Calculated properties

Compound & System & Functional & Remark & Areal density of contacts from the film's Hf to the electrode's Ni [per nm²] & Shortest length of contacts from the film's Hf to the electrode's Ni [Å] & Mean length of contacts from the film's Hf to the electrode's Ni [Å] \\
\hline
ferroelectric Pca2_1 Hf₀.₅Zr₀.₅O₂(001) film sandwiched between Ni(111) electrodes under short-circuit conditions & thickness 8 cation planes, ordered alloy, fcc Ni electrodes strained onto the film, abrupt single-domain, P with respect to cubic fluorite, at the electrode the polarization points away from & r2SCAN+rVV10 & not checked against measurements & 12.6 & 2.76 & 3.25 \\